{"compound": "LaSn5", "space_group": "Immm", "method": "r²SCAN", "resistivity times mean free path along worst axis [×10⁻¹⁶ Ω m²]": 21.6}
{"compound": "tetragonal V4Mo4Cr", "space_group": "I4/mmm", "method": "r²SCAN", "resistivity times mean free path along worst axis [×10⁻¹⁶ Ω m²]": 9.24, "spin polarisation of current [%]": 3}
{"compound": "triclinic NbV2Mo6", "space_group": "P-1", "method": "r²SCAN", "resistivity times mean free path along worst axis [×10⁻¹⁶ Ω m²]": 9.58}
{"compound": "hexagonal ZrPdZn", "space_group": "P63/mmc", "method": "r²SCAN", "resistivity times mean free path along worst axis [×10⁻¹⁶ Ω m²]": 12.6}
{"compound": "tetragonal Ca2MnPt4Si3", "space_group": "P-4m2", "method": "r²SCAN", "resistivity times mean free path along worst axis [×10⁻¹⁶ Ω m²]": 91.0}
{"compound": "trigonal Nb3Mn8Si", "space_group": "P3m1", "method": "r²SCAN", "resistivity times mean free path along worst axis [×10⁻¹⁶ Ω m²]": 38.2}
{"compound": "tetragonal Ba2Pt4ZnSb3", "space_group": "P-4m2", "method": "r²SCAN", "resistivity times mean free path along worst axis [×10⁻¹⁶ Ω m²]": 36.8}
{"compound": "Hf2Nb2C3", "space_group": "C2/m", "method": "r²SCAN", "resistivity times mean free path along worst axis [×10⁻¹⁶ Ω m²]": 25.3}
{"compound": "YAgAu", "space_group": "P4/nmm", "method": "r²SCAN", "resistivity times mean free path along worst axis [×10⁻¹⁶ Ω m²]": 24.2}
{"compound": "monoclinic Ni2Zn", "space_group": "C2/m", "method": "r²SCAN", "resistivity times mean free path along worst axis [×10⁻¹⁶ Ω m²]": 10.1, "spin polarisation of current [%]": 34}
{"compound": "monoclinic Au4InSn3", "space_group": "P2/c", "method": "r²SCAN", "resistivity times mean free path along worst axis [×10⁻¹⁶ Ω m²]": 9.70}
{"compound": "tetragonal Pd5BiTe", "space_group": "P4/mmm", "method": "r²SCAN", "resistivity times mean free path along worst axis [×10⁻¹⁶ Ω m²]": 15.8}
{"compound": "orthorhombic LaAgZn", "space_group": "Pnma", "method": "r²SCAN", "resistivity times mean free path along worst axis [×10⁻¹⁶ Ω m²]": 26.3}
{"compound": "monoclinic MoRhPd4", "space_group": "P2/m", "method": "r²SCAN", "resistivity times mean free path along worst axis [×10⁻¹⁶ Ω m²]": 15.7, "spin polarisation of current [%]": 3}
{"compound": "monoclinic Ba2Zn3Ga", "space_group": "Cm", "method": "r²SCAN", "resistivity times mean free path along worst axis [×10⁻¹⁶ Ω m²]": 57.2}
{"compound": "trigonal CoMnPtO6", "space_group": "P-31c", "method": "r2SCAN+U", "resistivity times mean free path along worst axis [×10⁻¹⁶ Ω m²]": 56.4, "spin polarisation of current [%]": 100}
{"compound": "tetragonal TiPd2Pt9", "space_group": "P4/mmm", "method": "r²SCAN", "resistivity times mean free path along worst axis [×10⁻¹⁶ Ω m²]": 13.3}
{"compound": "tetragonal Y2Pt3Al4Si", "space_group": "P-4m2", "method": "r²SCAN", "resistivity times mean free path along worst axis [×10⁻¹⁶ Ω m²]": 40.7}
{"compound": "orthorhombic Mg3CuZn2", "space_group": "Cmcm", "method": "r²SCAN", "resistivity times mean free path along worst axis [×10⁻¹⁶ Ω m²]": 15.5}
{"compound": "monoclinic Zr2Pd3Pt4", "space_group": "C2/m", "method": "r²SCAN", "resistivity times mean free path along worst axis [×10⁻¹⁶ Ω m²]": 24.5}
{"compound": "monoclinic Y4AlGe4", "space_group": "C2/m", "method": "r²SCAN", "resistivity times mean free path along worst axis [×10⁻¹⁶ Ω m²]": 34.1}
{"compound": "tetragonal IrAsO4", "space_group": "I41md", "method": "r²SCAN", "resistivity times mean free path along worst axis [×10⁻¹⁶ Ω m²]": 72.7}
{"compound": "orthorhombic HfRhSi", "space_group": "Pnma", "method": "r²SCAN", "resistivity times mean free path along worst axis [×10⁻¹⁶ Ω m²]": 21.7}
{"compound": "tetragonal CaAg5In", "space_group": "I-4m2", "method": "r²SCAN", "resistivity times mean free path along worst axis [×10⁻¹⁶ Ω m²]": 14.6}
{"compound": "monoclinic Ca8Pd2Ga", "space_group": "Cm", "method": "r²SCAN", "resistivity times mean free path along worst axis [×10⁻¹⁶ Ω m²]": 38.9}
{"compound": "monoclinic Ta2V4Ga3N3", "space_group": "C2/c", "method": "r²SCAN", "resistivity times mean free path along worst axis [×10⁻¹⁶ Ω m²]": 54.7}
{"compound": "tetragonal Zr3Zn4Se", "space_group": "I4/mcm", "method": "r²SCAN", "resistivity times mean free path along worst axis [×10⁻¹⁶ Ω m²]": 20.9}
{"compound": "trigonal V3Mn8In", "space_group": "P3m1", "method": "r²SCAN", "resistivity times mean free path along worst axis [×10⁻¹⁶ Ω m²]": 42.7}
{"compound": "orthorhombic Sr3In2Ga3", "space_group": "Cmcm", "method": "r²SCAN", "resistivity times mean free path along worst axis [×10⁻¹⁶ Ω m²]": 72.0}
{"compound": "Hf2Ta3Ga4", "space_group": "P21/c", "method": "r²SCAN", "resistivity times mean free path along worst axis [×10⁻¹⁶ Ω m²]": 27.7}
{"compound": "tetragonal Sr2Pt4SnSb3", "space_group": "P-4m2", "method": "r²SCAN", "resistivity times mean free path along worst axis [×10⁻¹⁶ Ω m²]": 28.6}
{"compound": "beta-LiSn", "method": "r²SCAN", "resistivity times mean free path along worst axis [×10⁻¹⁶ Ω m²]": 20.7}